DFT results

Q: What does optB88-vdW//rev-vdW-DF2 give for the dissociation of HCN* into CN* and H* on the Si-terminated HfSi(210) surface (lattice parameters b < c < a) (remark: not checked against measurements)?
A: The ΔE of reaction with adsorbates at infinite separation is 0.13 eV.

Q: What does optB88-vdW//rev-vdW-DF2 give for the reaction Hf(NH2)I4* → HfI4* + NH2* on Hf/N-terminated HfN(100) (remark: this method puts whole depositions too far uphill)?
A: The ΔE of reaction with adsorbates at infinite separation is -0.09 eV.

Q: What does RPBE//rev-vdW-DF2 give for the reaction Ti(HN(CH3)2)(N(CH3)2)2CpN* → Ti(N(CH3)2)2CpN* + HN(CH3)2* on N/Ti-terminated TiN(100) (remark: this method puts whole depositions too far uphill)?
A: The ΔE of reaction with adsorbates at infinite separation is -0.36 eV.

Q: What does r2SCAN+rVV10//rev-vdW-DF2 give for the Langmuir–Hinshelwood step CH₃OH* + O* → CH₃O* + OH* on the (110) surface of Mo precovered with 10.7 O per nm² (surface cell area 1.12 nm²) (remark: not checked against measurements; the layer rearranges into a lower form than its reference; the layer has a lower arrangement that the search missed)?
A: The ΔE of reaction with adsorbates at infinite separation is -0.86 eV.

Q: What does rev-vdW-DF2//r2SCAN+rVV10 give for the etch step (*Si)SiCl3 + *Si-Cl → *Si-*Si + SiCl4(g) (SiCl4 leaving, with a neighbour's Cl; once the site has reacted with 2 Cl2) on Si(100)-(2×1):Cl with one Cl on each dimer atom (1.18 nm² surface cell) (remark: not checked against measurements; includes the strain of a crowded layer; the atom is taken from another neighbour than the equation's)?
A: The ΔE_rxn (separated products, best site found) is -1.05 eV.

Q: What does rev-vdW-DF2 give for the reaction HCO* → CH* + O* on Al-terminated NiAl(100) (remark: not checked against measurements)?
A: The ΔE of reaction with adsorbates at infinite separation is -1.02 eV.

Q: What does rev-vdW-DF2 give for the reaction Sc(cyclo[CCHCHCHCH])* → Sc* + cyclo[CCHCHCHCH]* on Sc/Si-terminated ScSi(010) (axes c < a < b) (remark: this method puts whole depositions too far uphill)?
A: The ΔE of reaction with adsorbates at infinite separation is 1.41 eV.

Task: estimate the r2SCAN+rVV10//rev-vdW-DF2 result for Al(CH₃)Cl₂* → AlCl₂* + CH₃* on the Al/Cu-terminated θ-CuAl₂(101) surface (remark: this method puts whole depositions too far uphill).
Answer: ΔE of reaction with adsorbates at infinite separation 0.18 eV

Task: estimate the optB88-vdW//rev-vdW-DF2 result for the reaction Al(CH3CH(CH2)CH3)3Cl* + ZrCpCl2* → Al(CH3CH(CH2)CH3)2Cl* + Zr(CH3CH(CH2)CH3)CpCl2* on Al-terminated D023-ZrAl3(110) (remark: this method puts whole depositions too far uphill).
Answer: ΔE of reaction with adsorbates at infinite separation 0.42 eV

Task: estimate the ωB97M-V//r2SCAN+rVV10 result for the ligand transfer O* + PF5 → O-PF4* + F*, which hands F to a top Mo atom (originally bonded to 6 O) on bare α-MoO3(010) (1.29 nm² cell) (remark: not checked against measurements; the ligand ends on another atom; the slab may be too thin).
Answer: energy change from the separated reactants to the product 0.61 eV

Q: What does HSE06-D3(BJ)//r2SCAN+rVV10 give for the etch step (*O)2SiF2 + HCl(g) → (*O)SiClF2 + *OH (HCl breaking the Si-O back bond; once the site has reacted with 1 HF) on α-cristobalite SiO₂(101) with 4.9 NH₂ per 100 Å² (1.63 nm² surface cell) (remark: not checked against measurements; the surface is metastable, as it has a lower form)?
A: The E_rxn (product minus isolated reactants) is 0.53 eV and the relative energy of the product at the best site found (separated reactants as zero) is 0.02 eV.

Task: estimate the rev-vdW-DF2 result for the reaction Rh(C2H4)2(acac)* → Rh(C2H4)(acac)* + C2H4* on Rh(100) (acac: acetylacetonate) (remark: this method puts whole depositions too far uphill).
Answer: ΔE of reaction with adsorbates at infinite separation -0.91 eV

Q: What does rev-vdW-DF2 on r2SCAN+rVV10 geometries give for the reaction Si-O + NH3 → Si-NH2 + H-O of one molecule with one Si-O bond in CaMgSi₂O₆ in the amorphous state (one site chosen for a low-lying TS, d(Si–O) = 1.7 Å, ∠Si–O–Si = 126°, 5 O on the attacked Si, 2 Si on the leaving O) (remark: the same calculation in r2SCAN+rVV10 missed its lab check on reaction energies; a learned potential made the glass; other bonds change too; the search is unsure in glasses with a metal)?
A: The energy of the product minus that of the free molecule plus the empty glass is 0.06 eV.

Task: estimate the r2SCAN+rVV10 result for the reaction Ge-S + HBr → Ge-Br + H-S of one molecule with one Ge-S bond in GeS₂ in the amorphous state (one site chosen for a low-lying TS, d(Ge–S) = 2.21 Å, ∠Ge–S–Ge = 99°, 4 S on the attacked Ge, 2 Ge on the leaving S) (remark: this method missed its lab check on reaction energies; a learned potential made the glass; the attacked bond doesn't fully break).
Answer: energy of the product minus that of the free molecule plus the empty glass -0.21 eV

Q: What does optB88-vdW//rev-vdW-DF2 give for CCHCHO* → CHCHC* + O* on Pt(111) (remark: not checked against measurements)?
A: The ΔE of reaction with adsorbates at infinite separation is 0.93 eV.

Q: What does r2SCAN+rVV10//rev-vdW-DF2 give for the reaction Al(CH3CH(CH2)CH3)F* → Al(CH3CH(CH2)CH3)* + F* on Al-terminated Ni2Al3(10-11) (remark: this method puts whole depositions too far uphill)?
A: The ΔE of reaction with adsorbates at infinite separation is -0.28 eV.

Task: estimate the RPBE//rev-vdW-DF2 result for AlH(CH₃)₂Cl(a) → AlH(CH₃)₂(a) + Cl(a) on RuAl(110)-Al/Ru (remark: this method puts whole depositions too far uphill).
Answer: ΔE of reaction with adsorbates at infinite separation -0.58 eV

Q: What does r2SCAN+rVV10//rev-vdW-DF2 give for the MoSi₂(101̄1) surface reaction CH₃CHCHC* → CH₂CHCHC* + H* (hexagonal crystal structure, Si-terminated slab) (remark: not checked against measurements)?
A: The ΔE of reaction with adsorbates at infinite separation is -0.04 eV.

Q: What does optB88-vdW//rev-vdW-DF2 give for the reaction SiH3CH3* → CH3* + SiH3* on Ru/Si-terminated CsCl-type RuSi(110) precovered with 8.2 CH3 per nm² (surface cell area 0.97 nm²) (remark: not checked against measurements; the surface itself rearranges; the layer rearranges into a higher form than its reference, and a lower one may exist)?
A: The ΔE of reaction with adsorbates at infinite separation is 1.11 eV.

Q: What does r2SCAN+rVV10//rev-vdW-DF2 give for the SiBrCl₂* → SiCl₂* + Br* elementary reaction on Si-terminated ZrSi₂ ((021) facet, axes c < a < b) (remark: not checked against measurements)?
A: The ΔE of reaction with adsorbates at infinite separation is -0.84 eV.

Q: What does PBE0-D3(BJ) on r2SCAN+rVV10 geometries give for the reaction Si-C + HCl → Si-Cl + H-C of one molecule with one Si-C bond in hydrogenated amorphous silicon carbide (a-SiC:H, 42 at.% H, Si₄₀C₄₄H₆₀ cell) (at a representative 1.92 Å Si–C bond, with the attacked Si coordinated by 4 C, and the leaving C by 2 H and 2 Si at 103°, 109° and 120° to that bond) (remark: the same calculation in r2SCAN+rVV10 missed its lab check on reaction energies; the glass is a bond-switching model)?
A: The energy of the product minus that of the free molecule plus the empty glass is 1.46 eV.

Task: estimate the r2SCAN+rVV10 result for the reaction SiH3* → SiH2* + H* (further dissociation; following SiH3(NiPr2) → SiH3* + NiPr2*; the grafted Si is bonded to one O of the surface) on bare anatase TiO2(101) (1.16 nm² cell) (remark: not checked against measurements).
Answer: ΔE_rxn 0.96 eV and ΔE_r (product at best site found) 0.10 eV

Q: What does RPBE//r2SCAN+rVV10 give for the ligand transfer F* + Al(NMe2)3 → NMe2* + AlF(NMe2)2, which hands NMe2 to a top Zn atom (originally bonded to 4 F and 1 O) on fluorinated wurtzite ZnO(10-10), with 11.9 F per nm² (1.34 nm² cell) (remark: not checked against measurements; the surface is metastable, as it has a lower form)?
A: The net reaction energy including product desorption, relative to the separated reactants is -0.86 eV and the reaction energy with the surface in its lowest-energy configuration found, separated reactants to separated products is -0.46 eV.

Q: What does PBE0-D3(BJ) on r2SCAN+rVV10 geometries give for the reaction La-O + CH3OH → La-OCH3 + H-O of one molecule with one La-O bond in La₂O₃ in the amorphous state (lowest among the bonds of this kind examined) (remark: the same calculation in r2SCAN+rVV10 missed its lab check on reaction energies; a learned potential made the glass; the search is unsure in glasses with a metal; may be too high, as the bonds picked for it gave no value; the attacked bond doesn't fully break)?
A: The energy of the product minus that of the free molecule plus the empty glass is -1.05 eV.

Q: What does RPBE//rev-vdW-DF2 give for the reaction TaH3(cyclo[CCHCHCHCH])(Cp)* → TaH3(Cp)* + cyclo[CCHCHCHCH]* on N-terminated ε-TaN(10-11) (remark: this method puts whole depositions too far uphill; an adsorbate's ring lies on the surface, and has nearly left its metal)?
A: The ΔE of reaction with adsorbates at infinite separation is -0.74 eV.

Task: estimate the optB88-vdW//rev-vdW-DF2 result for the Si₃H₈* → SiH₃SiH₂* + SiH₃* step on a mixed Ni/Si-terminated NiSi(111) slab carrying 1.9 co-adsorbed acac per nm² (1.54 nm² cell, acac: acetylacetonate) (remark: not checked against measurements; an adsorbed state may be short-lived).
Answer: ΔE of reaction with adsorbates at infinite separation -1.11 eV

Q: What does RPBE//rev-vdW-DF2 give for the surface reaction N₂H₄(ads) → 2 NH₂(ads) on Ru(0001) with CH₂CHCH₂ preadsorbed at a coverage of 2.9 nm⁻² (surface cell area 1.02 nm²) (remark: not checked against measurements)?
A: The ΔE of reaction with adsorbates at infinite separation is -1.73 eV.

Q: What does rev-vdW-DF2 give for adsorbed CH₂N → adsorbed CH₂ + adsorbed N on η2-CuAl(001) with Al/Cu termination, lattice axes labelled so that b < c < a (remark: not checked against measurements)?
A: The ΔE of reaction with adsorbates at infinite separation is 0.07 eV.

Q: What does r2SCAN+rVV10 give for the reaction Zn-O + HCl → Zn-Cl + H-O of one molecule with one Zn-O bond in amorphous InGaZnO4 (mean over 3 typical bonds) (remark: this method missed its lab check on reaction energies; a learned potential made the glass; the search is unsure in glasses with a metal; many such bonds gave no path; at some sites the attacked bond doesn't fully break; at some sites it includes a lasting rearrangement of the glass)?
A: The energy of the product minus that of the free molecule plus the empty glass is 0.64 eV.

Task: estimate the r2SCAN+rVV10 result for the etch step *Ti + *OH + HF(g) → *Ti-F + H2O(g) (HF turning OH into H2O, with its F going to Ti) on SrO-terminated tetragonal SrTiO₃(001), hydroxylated with 3.3 μ2-OH (Sr–OH–Sr) and 3.3 lattice OH nm⁻² (1.21 nm² surface cell) (remark: not checked against measurements; the surface is metastable, as it has a lower form).
Answer: net reaction energy including product desorption, relative to the separated reactants -0.31 eV

Q: What does HSE06-D3(BJ)//r2SCAN+rVV10 give for the etch step (*Ge)2(*GeF)GeF + Br(g) → (*Ge)2GeBrF + *GeF• (Br• breaking the Ge-Ge dimer bond) on Ge(100)-(2×1):F with one F on each dimer atom (1.28 nm² surface cell) (remark: not checked against measurements; without the halogen atom's spin-orbit coupling)?
A: The energy change from the separated reactants to the product is -2.02 eV.

Task: estimate the r2SCAN+rVV10 result for the etch step *Ta + *F → TaF(g) (the Ta is an adatom, and takes F from the terrace) on Ta(110) with 0.8 F per nm² on its terrace (1.23 nm² cell) (remark: not checked against measurements; its electronic state is in doubt).
Answer: net reaction energy after product desorption 6.46 eV and energy change on desorption of the gaseous product 6.30 eV